DFT results

We ran r2SCAN+rVV10 on Ag3Sn5Bi2 (P3m1) and found that its crystallographic density D_x is 7.63 g/cc, its decomposition energy (negative if stable) is 25 meV/atom, its crystal binding energy relative to isolated atoms is 3.17 eV/atom and its D(E_F) is 0.16 per eV per atom.

When VWO4 (Cmmm) is calculated with r2SCAN+U, the crystallographic density D_x is 7.57 g/cc and the decomposition energy (negative if stable) is -17 meV/atom.

When Mn2InC (R-3m) is calculated with DFT (r2SCAN), the crystallographic density D_x is 7.63 g/cc, the crystal binding energy relative to isolated atoms is 4.16 eV/atom and the D(E_F) is 0.231 per eV per atom.

When Mg5CrAs4 (C2/m) is calculated with r2SCAN+rVV10, the crystallographic density D_x is 3.75 g/cc, the decomposition energy (negative if stable) is 89 meV/atom and the crystal binding energy relative to isolated atoms is 3.12 eV/atom.

When Sr3La3Al3Ti2ReO18 (Cm) is calculated with hybrid DFT (HSE06), the crystallographic density D_x is 6.45 g/cc and the decomposition energy (negative if stable) is 28 meV/atom.

When LaSc2N3 (P21/m) is calculated with DFT (r2SCAN), the crystallographic density D_x is 4.97 g/cc, the decomposition energy (negative if stable) is 80 meV/atom, the crystal binding energy relative to isolated atoms is 6.28 eV/atom and the D(E_F) is 0.01 per eV per atom.

When GeTeS (P21/c) is calculated with r2SCAN+rVV10, the crystallographic density D_x is 4.04 g/cc and the crystal binding energy relative to isolated atoms is 3.40 eV/atom. In the lab, GeTeS (α) shows a density of 5.1 g/cm³.

When Pt3AlO2 (P-3m1) is calculated with DFT (r2SCAN), the crystallographic density D_x is 14.64 g/cc, the decomposition energy (negative if stable) is 35 meV/atom, the crystal binding energy relative to isolated atoms is 5.82 eV/atom and the D(E_F) is 0.56 per eV per atom.